First-principles data

Task: estimate the DFT-PBE result for TiWC₂ (P4/mmm).
Answer: formation energy -0.48 eV/atom

Q: What does RPBE give for MnZnS₂ (Cm) (ε_biax = +1% in the (001) plane)?
A: The total magnetic moment per atom is 0.00 μ_B/atom.

Task: estimate the DFT (r2SCAN) result for CdGa₂PbO₆ (R3̄) (under an applied pressure of 3 GPa).
Answer: atomic volume 13.0 Å^3/atom

Q: What does DFT-PBE give for LaAuTi₂O₆ (P4/mmm)?
A: The atomic volume is 12.0 Å^3/atom.

Task: estimate the DFT-PBEsol result for LiScO2 (I41/amd) (remark: without LO-TO splitting).
Answer: top zone-centre optical mode 510 cm⁻¹

Task: estimate the DFT-PBE result for WSeO₆ (P4/mmm).
Answer: atomic volume 13.5 Å^3/atom

Q: What does PBE+U give for Cu₂InScO₄ (P2/m) (keeping the Cu₂InAlO₄ lattice)?
A: The m_e* is 0.58 mₑ.

Q: What does DFT-PBE give for PdPt₃Si₄ (Amm2)?
A: The N(E) within ~0.2 eV of E_F is 0.146 states/eV per atom.